melilite-type Ba2MgGe2O7 | r2SCAN+rVV10 | volume per atom: 16.1 Å³/atom
Na2Ta5N8 in No. 13 | r2SCAN meta-GGA | volume per atom: 11.7 Å³/atom
Hf8ON2 in No. 12 | r2SCAN+rVV10 | volume per atom: 16.6 Å³/atom
Sm5Pt2In in No. 140 | r2SCAN meta-GGA | volume per atom: 27.3 Å³/atom
SrCaN in No. 156 | vdW-DF-cx | volume per atom: 25.8 Å³/atom
Ag12Cd5HfSn5TcTe12Se12 in No. 5 | r2SCAN+rVV10 | volume per atom: 30.1 Å³/atom
PdW4Mo3S14 in No. 146 | r2SCAN+rVV10 | volume per atom: 18.7 Å³/atom
Ba2AgScO4 in No. 123 | r2SCAN meta-GGA | volume per atom: 17.9 Å³/atom
Mg6Zn11As2Te14 in No. 42 | r2SCAN meta-GGA | volume per atom: 29.1 Å³/atom
K14Pb17O24 in No. 1 | r2SCAN meta-GGA | volume per atom: 22.0 Å³/atom
LuMgScTiO6 in No. 148 | r2SCAN meta-GGA | volume per atom: 11.3 Å³/atom
CuMgAlO3 in R3m | r2SCAN meta-GGA | volume per atom: 10.1 Å³/atom